Formula, Symmetry, Theory, Volume [Å³/atom]
Tl3RbTe4, C2/m, DFT-PBEsol, 33
CuNaRb2Cl6, Fm-3m, DFT-HSE06, 26
ordered In0.2Al0.8As, C2, r²SCAN+rVV10, 24
RhSbSe, P213, DFT-r2SCAN, 20
CsCuSe, P63/mmc, optB86b-vdW, 28
SnAgBa, P-6m2, DFT-r2SCAN, 31
vanadium phosphorus trisulfide (VPS3), Cmc21, DFT-r2SCAN, 20
FeHgI4, I222, r²SCAN+U+rVV10, 39
CaMn2Al2, Immm, DFT-r2SCAN, 20
BeZnLi4O4, C2, DFT-r2SCAN, 9
BeCo2Ta3, Fd-3m, DFT-r2SCAN, 14
calcium superoxide (Ca(O2)2), P42/n, DFT-r2SCAN, 14
AgAu3Sn, P213, DFT-r2SCAN, 19
FeF4, P21/c, DFT-HSE06, 15
VTi3C3N, Pm-3m, DFT-r2SCAN, 10
ZrFeRu4Ge2, I41/amd, r²SCAN+rVV10, 14